DFT results

When the C_O-Va_O complex in alpha-quartz SiO2 (#154) (N↑ − N↓ equivalent to 2 μB at q = 0 and 1 μB at q = -1) is calculated with r2SCAN (remark: the spin is unsure), the offset ΔQ of the potential energy curve minima for charge states 0 and -1 is 1.53 amu^½ Å and the largest shift in atomic position between the relaxed 0 and -1 charge states is 0.11 angstrom.
When Ir_Ga in GaP (N↑ − N↓ equivalent to 0 μB at q = +2 and 1 μB at q = +1) is calculated with r2SCAN, the offset ΔQ of the potential energy curve minima for charge states +2 and +1 is 1.92 amu^½ Å and the largest shift in atomic position between the relaxed +2 and +1 charge states is 0.11 angstrom.
When Al substituting for Zr near the a-ZrO2/a-Al2O3 interface (distance to interface 1 = 2.7 Å, in a-ZrO2, O coordination number 8) is calculated with HSE06 (remark: one site in one model; a metastable level; includes a wider rearrangement of the stack; involves a charge at which the stack's own anions bond to each other; this method missed its lab check; includes rebonding), the total mass-weighted displacement, +1/0 is 12.8 amu^½ Å.
When the In_Hf-Lu_Hf complex in monoclinic HfO2 (#14) (total spin moment of 1 μB in the -1 charge state and 0 μB in the -2 charge state, with a metastable structure in the -2 charge state) is calculated with r2SCAN (remark: one charge is never the lowest (negative U); the pair isn't bound at some charges), the offset ΔQ of the potential energy curve minima for charge states -1 and -2 is 2.12 amu^½ Å and the largest shift in atomic position between the relaxed -1 and -2 charge states is 0.11 angstrom.
We ran HSE06 on Ga vacancy near the pseudomorphic Al0.5Ga0.5N/GaN(0001) interface (3.6 Å into the GaN from interface 1 (Ga-face (0001) GaN against Al0.5Ga0.5N), site bonded to 4 N) (remark: one site in one model; the defect moves or rebonds away from this site; this method missed its lab check; includes rebonding) and found that its total mass-weighted displacement, +3/0 is 11.8 amu^½ Å.
When the S_C-H_i complex in 4H-SiC (k configuration on the C sublattice, M(q = +3) = 0 μ_B, M(q = +2) = 1 μ_B) is calculated with HSE06 (remark: it has rearranged away from the named sites; one charge is never the lowest (negative U); the pair isn't bound at some charges), the offset ΔQ of the potential energy curve minima for charge states +3 and +2 is 1.66 amu^½ Å and the largest shift in atomic position between the relaxed +3 and +2 charge states is 0.99 angstrom.
When interstitial H atom in the vicinity of the a-Y2O3/a-SiO2 interface (1.3 Å from interface 1 in a-SiO2, bonded to 1 O for q = +1 and to 1 Si for q = -1) is calculated with HSE06 (remark: one site in one model; includes a wider rearrangement of the stack; not converged with the cell's size; this method missed its lab check; includes rebonding), the total mass-weighted displacement, +1/-1 is 18.6 amu^½ Å.
When interstitial O near the interface of amorphous HfO2 on amorphous Al2O3 (1.8 Å into the amorphous HfO2 from interface 1, bonded to 2 Al + 1 O at charge +2, bonded to 4 Al at charge -2) is calculated with HSE06 (remark: one site in one model; a metastable level; the defect moves or rebonds away from this site; not converged with the cell's size; its depth differs with its charge; this method missed its lab check; includes rebonding), the total mass-weighted displacement, 0/-1 is 26.7 amu^½ Å.
When Ti on Al's site next to interstitial H in wurtzite AlN (P63mc) (net spin 0 μB at charge +2 and 1 μB at charge +1, in a metastable form at charge +2) is calculated with HISS (remark: one charge is never the lowest (negative U); the pair isn't bound at some charges), the offset ΔQ of the potential energy curve minima for charge states +2 and +1 is 1.25 amu^½ Å and the largest shift in atomic position between the relaxed +2 and +1 charge states is 0.11 angstrom.
When Co_Zn in ZnO (N↑ − N↓ equivalent to 4 μB at q = +1 and 3 μB at q = 0) is calculated with HSE06, the offset ΔQ of the potential energy curve minima for charge states +1 and 0 is 1.32 amu^½ Å and the largest shift in atomic position between the relaxed +1 and 0 charge states is 0.12 angstrom.
We ran DD-r²SCAN on In on Si's site next to interstitial O in diamond cubic Si (Fd-3m) (net spin 1 μB at charge 0 and 0 μB at charge -1) (remark: the pair isn't bound at some charges) and found that its offset ΔQ of the potential energy curve minima for charge states 0 and -1 is 4.60 amu^½ Å and its largest shift in atomic position between the relaxed 0 and -1 charge states is 0.89 angstrom.
When Va_Ge in argutite (GeO2) (N↑ − N↓ equivalent to 1 μB at q = -3 and 0 μB at q = -4) is calculated with r2SCAN, the offset ΔQ of the potential energy curve minima for charge states -3 and -4 is 0.63 amu^½ Å and the largest shift in atomic position between the relaxed -3 and -4 charge states is 0.03 angstrom.